Q: What does HSE06 give for the (100) surface plane of cesium cadmium arsenide (CsCdAs) (#129) (6.9 Å slab)?
A: The computed E_g is 0.84 eV.

Q: What does HSE06 give for the (001) surface of AgCu4 (C2/m) (12.4 Å film) (remark: doubtful: it includes the strain energy of another functional's geometry)?
A: The surface energy γ is 1.47 J m-2.

Task: estimate the r2SCAN+SOC result for the (001) surface of PtCuZn3 (C2/c) (6.5 Å film).
Answer: density of states N(E) averaged over approximately E_F ± 0.2 eV 0.314 states/eV per atom

Task: estimate the r2SCAN result for ZnIn5As5Sb (#5) (dopants close together).
Answer: shortest Zn···Zn pair distance d_min 4.086 angstrom

Task: estimate the HSE12s result for the (100) surface plane of manganese tin oxide (Mn2Sn3O8) (#12) (10.0 Å slab) (remark: doubtful: this k-mesh is coarse for a metal).
Answer: IP 6.23 eV

Task: estimate the BEEF-vdW result for the (010) surface plane of CoCu2Al intermetallic (#12) (8.1 Å slab) (remark: doubtful: it includes the strain energy of another functional's geometry).
Answer: surface energy γ 1.88 J m-2

Q: What does HISS give for substitutional arsenic on the sulfur site (next to 1 Mn and 2 Ni) in a sheet of manganese nickel sulfide (MnNiS4) (1 out of 24)?
A: The cell spin magnetic moment is 17 μ_B and the maximum local spin moment is 3.569 μ_B.

Q: What does r2SCAN give for CsKCuBrCl6 (#119)?
A: The density is 2.953 g/cm³, the mean nearest-neighbour (NN) spacing is 2.563 angstrom, the unit-cell parameter a is 7.511 angstrom, the unit cell dimension c is 10.53 angstrom, the mean nearest-neighbour (NN) distance of cesium for a coordination number of 12 is 3.767 angstrom and the mean nearest-neighbour (NN) distance of potassium for a coordination number of 12 is 3.767 angstrom.

Task: estimate the r2SCAN result for Al substituting for Si in NiSi (Pmmn) (12.5% Al).
Answer: unit-cell parameter a 2.938 angstrom, b 3.286 angstrom, unit cell dimension c 4.719 angstrom, mean dopant–neighbour distance over the 6 closest atoms 2.411 angstrom and volume change per atom 0.767 %

Q: What does PBEsol give for Hf2Ir intermetallic (#227)?
A: The bulk modulus B_0 is 167 GPa.

Q: What does r2SCAN give for substitutional rhodium on the copper site in stannite Cu2CdSiTe4 (#121) (1 out of 8) (remark: doubtful: the moment doesn't fit the electron count, so bands are partly filled on this k-mesh)?
A: The cell spin magnetic moment is 1.333 μ_B and the maximum local spin moment is 0.691 μ_B.

Task: estimate the HISS result for neutral antisite gold on the lanthanum sublattice in Ba3LaAu4 intermetallic (#123) (supercell of 32 atoms).
Answer: density of states N(E) averaged over approximately E_F ± 0.4 eV 0.640 states/eV per atom

Task: estimate the PET-OMAD-S (machine-learned potential) result for ZrVN2 (P3m1).
Answer: bulk modulus B_0 262 GPa

Task: estimate the HSE06 result for neutral antisite germanium on the silicon sublattice (site 8 of 8) in Si2CGe (#8) (48-atom supercell, referenced to the pure elements) (remark: doubtful: it includes the strain energy of another functional's geometry).
Answer: defect formation energy 0.32 eV

Task: estimate the GW (G₀W₀@r2SCAN) result for MgZn2HgSeTe3 (#6).
Answer: computed E_g 1.72 eV

Task: estimate the PET-OMat-S (machine-learned potential) result for Mg8Pd2Sn3 intermetallic (#65).
Answer: cell volume per atom 22.7 Å³ per atom

Q: What does HSEsol give for the (001) surface of LaGa3 (C2/m) (13.9 Å film)?
A: The density of states N(E) averaged over approximately E_F ± 0.2 eV is 0.268 states/eV per atom.

Q: What does r2SCAN give for a neutral missing niobium atom (next to 4 Nb and 4 V) in Nb3V intermetallic (#225) (supercell of 32 atoms)?
A: The mean outward relaxation of the nearest neighbours around the defect is -0.175 angstrom and the max. displacement of host atoms is 0.319 angstrom.

Task: estimate the HSE06 result for substitutional aluminum on the cadmium site in Cd2Zn2SSe3 (#38) (1 out of 8).
Answer: computed largest gap near E_F 1.788 eV and computed electronic gap between occupied and empty levels 0.000 eV

Q: What does PBEsol give for the (100) surface plane of HfCo2Ga5 intermetallic (#139) (7.8 Å slab)?
A: The density of states N(E) averaged over approximately E_F ± 0.2 eV is 0.680 states/eV per atom and the maximum local spin moment is 0.000 μ_B.

Task: estimate the rev-vdW-DF2 result for SnGeSeTe (Pm).
Answer: cell volume per atom 27.6 Å³ per atom

Task: estimate the PBEsol result for the (111) surface plane of TaH2 (tantalum dihydride) (#225) (5.2 Å slab).
Answer: density of states N(E) averaged over approximately E_F ± 0.2 eV 0.552 states/eV per atom

Task: estimate the r2SCAN+D3(BJ) result for substitutional sulfur on the selenium site (site 1 of 5) in Mo4Se5Te3 (#8) (dopant: S, 20%).
Answer: computed largest gap near E_F 0.801 eV and computed electronic gap between occupied and empty levels 0.801 eV

Task: estimate the r2SCAN+D3(BJ) result for a neutral missing lanthanum atom in LaHCl2 (#194) (supercell of 32 atoms) (remark: doubtful).
Answer: maximum local spin moment 0.487 μ_B

Task: estimate the PBEsol result for neutral antisite silver on the zinc sublattice (next to 2 Ag, 1 La and 11 Zn) in LaAg2Zn10 intermetallic (#2) (supercell of 26 atoms).
Answer: density of states N(E) averaged over approximately E_F ± 0.4 eV 0.382 states/eV per atom

Q: What does HSE06 give for substitutional mercury on the silver site in beryllium silver tin telluride (BeAg2SnTe4) (#121) (1 out of 8) (remark: doubtful: the average over energy may be far from the value at the Fermi level itself, and can even change the other way)?
A: The density of states N(E) averaged over approximately E_F ± 0.4 eV is 0.150 states/eV per atom.

Q: What does HSE06 give for the (101) surface of Rb2OsO4 (I-42m) (5.1 Å film)?
A: The mean nearest-neighbour (NN) spacing is 2.045 angstrom, the vertical distance between the film's topmost and bottommost nuclei is 2.404 angstrom and the separation of the closest pair of atoms is 1.775 angstrom.

Q: What does MACE-MPA-0 (machine-learned potential) give for the (001) surface plane of Mg2Pd3Zn4 intermetallic (#12) (15.0 Å slab)?
A: The surface energy γ is 1.24 J m-2.

Q: What does r2SCAN give for the (10-10) surface plane of C14 TaV2 (13.1 Å slab)?
A: The work function Φ is 4.14 eV.

Q: What does PBEsol give for PbCdSn2Te2Se2 (#47)?
A: The cell volume per atom is 28.3 Å³ per atom.

Q: What does PBEsol give for substitutional copper on the zinc site (site 2 of 2) in magnesium zinc oxide (MgZn7O8) (#119) (1 out of 14)?
A: The reflectance at 589 nm is 12.80 %, the refractive index at 589 nm is 2.015, the extinction coefficient k at 589 nm is 0.390, the refractive index at 193 nm is 2.000 and the extinction coefficient k at 193 nm is 0.581.

Q: What does PBEsol give for substitutional scandium on the calcium site in calcium chromium oxide (CaCr2O6) (#12) (1 out of 4)?
A: The cell spin magnetic moment is 9 μ_B and the maximum local spin moment is 1.142 μ_B.